Calculations on the (110) Ga2AlAs3 surface in Cmc2_1, No. 36 (11.8 Å film) with PBEsol yield a surface energy γ of 0.66 J/m².
With r2SCAN, we obtain for a neutral S-on-Se antisite in a sheet of Sn2SeS3 (36-atom cell, from the pure elements) (remark: doubtful: it includes the strain energy of another functional's geometry) an energy of formation of -0.12 eV.
With PBE, we obtain for ordered Sn0.5Si0.5O2 in C222_1, No. 20 (remark: doubtful) a hole effective mass mh* harmonically averaged over directions of 3.939 m0.
Calculations on an In dopant on a Si site (InSi) (site 2 of 3) in ordered Ge0.7Si0.3 in Cm, No. 8 (1 in 9) with LDA yield a theoretical largest energy gap near the Fermi level of 0.237 eV and a theoretical gap between the highest occupied and lowest unoccupied levels of 0.000 eV.
Calculations on ordered In0.5Ga0.5S in P-3m1, No. 164 with PBEsol+D3 yield a hole effective mass mh* harmonically averaged over directions of 0.343 m0.
With PBEsol, we obtain for the (11-20) surface of PdNiIn3 in P3m1 (6.7 Å film) a theoretical bandgap energy of 0.00 eV.
With PBE, we obtain for Si2P2S in Cmc21 a hole effective mass mh* harmonically averaged over directions of 0.449 m0.
With PBEsol, we obtain for the (100) CoNiSi2 surface in P2_1, No. 4 (13.2 Å film) a surface energy γ of 2.15 J/m².
Calculations on a neutral Zn-site vacancy (VZn) in ordered Mg0.5Zn0.5O in P3m1, No. 156 (36-atom cell, from the pure elements) with MACE-MPA-0+D3(BJ) (machine-learned potential) yield an energy of formation of 4.43 eV.
Calculations on a neutral C-site vacancy (VC) (site 1 of 2) in Si2CGe in P3m1, No. 156 (32-atom cell) with PBEsol yield an average outward displacement of the defect's nearest neighbors of -0.243 Å and a maximum atomic displacement in the host lattice of 1.153 Å.
With r2SCAN, we obtain for Ba3Sr2Ta2Nb2O15 in P3m1, No. 156 an electron effective mass m* of 0.84 m0.
With PBE+rVV10L, we obtain for the (100) Li2Au5 surface in C2/m, No. 12 (9.4 Å film) (remark: doubtful: it includes the strain energy of another functional's geometry) a surface energy γ of 0.83 J/m².
With PBEsol, we obtain for a (0001) thin film of SiO2 (silicon dioxide) (about 7 Å thick, with S for the outermost O) an electron affinity (EA) of 4.43 eV.
Calculations on neutral H in an interstitial position (H_i) in cubic Laves phase YRh2 (24-atom cell, Y-rich) with PBEsol yield an energy of formation of 0.06 eV.
With PBE, we obtain for ordered Sn0.5Si0.5HfO4 in P2, No. 3 a low-frequency dielectric constant of 21.4.
Calculations on Nb4C5 in I4/m, No. 87 with PET-OMat-S (machine-learned potential) yield a B0 of 235 GPa.